Within HSE06 on r²SCAN geometries, a Zn atom (bonded to 4 O; 3.36 Å from the defect) at an O vacancy holding two H (charge 0; as two H on metals; the missing O was bonded to 1 In and 2 Ga; nearest metals Ga at 2.0 Å, Ga at 2.0 Å, In at 2.4 Å, Zn at 2.9 Å and Zn at 3.0 Å) in amorphous InGaZnO4 (remark: such values missed their lab check; a learned potential made the glass) is found to have a ⁶⁷Zn quadrupole coupling constant (C_Q) of 21.9 MHz. A Zn atom (bonded to 4 O; 3.94 Å from the defect) at interstitial H (charge -1; as a hydroxyl; nearest metals Zn at 2.3 Å, In at 2.5 Å, Ga at 2.6 Å, In at 2.8 Å and In at 3.4 Å) in amorphous In-Ga-Zn-O (In:Ga:Zn = 3:2:1) was studied in r2SCAN (remark: such values missed their lab check; a learned potential made the glass; it may ionize in a larger cell; metals trap two of the electrons, and in HSE06 such forms are almost never as stable as charge +1; the sign means little, as η is near 1), where its ⁶⁷Zn quadrupole coupling constant (C_Q) equals 34.4 MHz and its quadrupole asymmetry parameter η equals 0.99. Within r²SCAN with semicore states, a Zn atom (bonded to 4 O at 1.92 to 2.06 Å) (the lower in coupling of 2 such) in amorphous In-Ga-Zn oxide (In:Ga:Zn = 1:3:2) (defect-free, quenched sample 3) (remark: such values missed their lab check; a learned potential made the glass) is found to have a ⁶⁷Zn quadrupole coupling constant (C_Q) of 11.2 MHz. Within HSE06 on r²SCAN geometries, a Zn atom (bonded to 4 O at 1.89 to 2.08 Å) in amorphous In-Ga-Zn-O (In:Ga:Zn = 3:1:2) (pristine, quenched model 1) (remark: such values missed their lab check; a learned potential made the glass) is found to have a ⁶⁷Zn quadrupole coupling constant (C_Q) of -27.6 MHz. A Zn atom (bonded to 4 O at 1.94 to 2.07 Å) in amorphous In-Zn-O with In:Zn = 1:1 (pristine, quenched model 4) was studied in r2SCAN (remark: such values missed their lab check; a learned potential made the glass), where its ⁶⁷Zn quadrupole coupling constant (C_Q) equals 13.0 MHz and its quadrupole asymmetry parameter η equals 0.51. Within LAK on r²SCAN geometries, a Zn atom (bonded to 4 O; 3.08 Å from the defect) at an O vacancy holding two H (charge 0; as two H on metals; the missing O was bonded to 3 In; nearest metals In at 2.0 Å, In at 2.3 Å, In at 2.8 Å, Zn at 3.5 Å and Zn at 3.6 Å) in amorphous In-Zn-O with In:Zn = 1:5 (remark: such values missed their lab check; a learned potential made the glass) is found to have a ⁶⁷Zn quadrupole coupling constant (C_Q) of 28.4 MHz. Within HSE06 on r²SCAN geometries, a Zn atom (bonded to 4 O; to 5 O without the defect; 2.58 Å from the defect) at an O vacancy holding one H (charge -1; as H on metal; the missing O was bonded to 1 In, 2 Ga and 1 Zn; nearest metals Ga at 1.6 Å, In at 1.8 Å, Ga at 2.1 Å, Zn at 2.6 Å and Zn at 3.6 Å) in amorphous In-Ga-Zn oxide (In:Ga:Zn = 1:2:1) (remark: such values missed their lab check; a learned potential made the glass; metals trap two of the electrons, and in HSE06 such forms are almost never as stable as charge +1) is found to have a ⁶⁷Zn quadrupole coupling constant (C_Q) of 24.9 MHz. Within r2SCAN, a Zn atom (bonded to 5 O; to 4 O without the defect; 3.99 Å from the defect) at interstitial H (charge -1; as H on metal; nearest metals Ga at 1.6 Å, Zn at 1.9 Å, Zn at 2.3 Å, In at 3.0 Å and Zn at 3.2 Å) in amorphous In-Ga-Zn-O (In:Ga:Zn = 1:1:2) (remark: such values missed their lab check; a learned potential made the glass; usually not the lowest form at this charge; includes a lasting rearrangement of the glass) is found to have a ⁶⁷Zn quadrupole coupling constant (C_Q) of -26.0 MHz and a quadrupole asymmetry parameter η of 0.53. A Zn atom (bonded to 4 O; 3.42 Å from the defect) at an O vacancy holding one H (charge +1; as H on metal; the missing O was bonded to 2 In, 1 Ga and 1 Zn; nearest metals Ga at 2.0 Å, In at 2.3 Å, In at 2.5 Å, Zn at 2.5 Å and In at 3.4 Å) in amorphous In-Ga-Zn oxide (In:Ga:Zn = 5:1:3) was studied in LAK on r²SCAN geometries (remark: such values missed their lab check; a learned potential made the glass), where its ⁶⁷Zn quadrupole coupling constant (C_Q) equals -16.7 MHz. A Zn atom (neighbours O at 1.85, 1.90 and 1.91 Å; nearest metal Zn at 2.97 Å; 2.32 Å from the defect) at an O vacancy (charge +2; the missing O was bonded to 1 In, 2 Ga and 1 Zn; nearest metals Zn at 2.3 Å, In at 2.6 Å, Ga at 2.8 Å, Ga at 2.9 Å and Ga at 3.1 Å) in amorphous In-Ga-Zn-O (In:Ga:Zn = 1:3:6) was studied in LAK on r²SCAN geometries (remark: such values missed their lab check; a learned potential made the glass), where its ⁶⁷Zn quadrupole coupling constant (C_Q) equals 58.6 MHz and its quadrupole asymmetry parameter η equals 0.13. A Zn atom (bonded to 4 O; 3.99 Å from the defect) at an O vacancy (charge +2; the missing O was bonded to 4 In; nearest metals In at 2.1 Å, In at 2.2 Å, In at 2.4 Å, In at 2.8 Å and In at 3.6 Å) in amorphous In-Zn-O with In:Zn = 5:1 was studied in r2SCAN (remark: such values missed their lab check; a learned potential made the glass), where its ⁶⁷Zn quadrupole coupling constant (C_Q) equals -17.7 MHz and its quadrupole asymmetry parameter η equals 0.09. Within r2SCAN, a Zn atom (bonded to 4 O; 3.74 Å from the defect) at interstitial H (charge +1; as a hydroxyl; nearest metals Zn at 2.3 Å, Zn at 2.4 Å, Zn at 2.5 Å, Zn at 2.6 Å and Zn at 2.7 Å) in amorphous In-Zn oxide (In:Zn = 1:3) (remark: such values missed their lab check; a learned potential made the glass) is found to have a ⁶⁷Zn quadrupole coupling constant (C_Q) of 15.7 MHz and a quadrupole asymmetry parameter η of 0.40.